First-principles data

C$_{5}$H$_{4}$O$_{2}$N$_{2}$ (space group P2$_{1}$) by r2SCAN+rVV10 → elastic constant (C11) 20.5 GPa, elastic constant (C12) 5.4 GPa, elastic constant (C13) 11.8 GPa, elastic constant (C22) 56.7 GPa, elastic constant (C23) 17.3 GPa, elastic constant (C33) 24.2 GPa
Hg$_{2}$P$_{2}$O$_{7}$·2H$_{2}$O (space group P$\bar{1}$) by DFT (r2SCAN) → distance to the next valence band 0.06 eV
CRu$_{2}$SrZn$_{2}$ (space group P4/mmm) by DFT (r2SCAN) → interband ε2 (0.5 eV) 65, interband ε2 (0.75 eV) 35, interband ε2 (1 eV) 23, interband ε2 (1.25 eV) 16, interband ε2 (1.5 eV) 9.4, interband ε2 (2 eV) 16
NaMnF3 (space group R3c) by r2SCAN+U → Neel temperature 58 K, mean field temperature 81 K, Curie Weiss temperature -81 K, magnon bandwidth 8.3 meV, fastest magnon speed 3.0 km/s; vs lab value: NaMnF3 (distorted perovskite, Pnma): Curie-Weiss temperature -117 K (from high-temperature susceptibility); NaMnF3 (orthorhombic, Pnma): Néel temperature 67 K
SrPtGe2Si (space group I4mm) by DFT (r2SCAN) (remark: metallic, and in good metals electrons carry most of the heat) → electronic thermal conductivity by Wiedemann Franz at 300 K 37 W/(m K), bulk over shear modulus 2.14, longitudinal sound speed 4.49 km/s, transverse sound speed 2.41 km/s, mean sound speed 2.69 km/s, Debye temperature 296 K, minimum lattice thermal conductivity 0.71 W/(m K)
Ag$_{2}$InLa$_{3}$ (space group P$\bar{3}$m1) by DFT (r2SCAN) → electrons per atom (filled shells, La 5d) 2.2, band centre from the Fermi level (filled shells, La 5d) -1.73 eV, electrons per atom (filled shells, La 4f) 0.1, band centre from the Fermi level (filled shells, La 4f) -1.31 eV, electrons per atom (filled shells, Ag 4d) 9.7, band centre from the Fermi level (filled shells, Ag 4d) -4.96 eV
Ga$_{2}$PtSc (space group Cmcm) by DFT (r2SCAN) → resistivity times mean free path along worst axis 22.0 ×10⁻¹⁶ Ω m²
Cl$_{6}$Cu$_{4}$FMn (space group F$\bar{4}$3m) by r2SCAN+U → reflectance (450 nm) 10 %, reflectance (550 nm) 9 %, reflectance (633 nm) 8 %, reflectance (650 nm) 7 %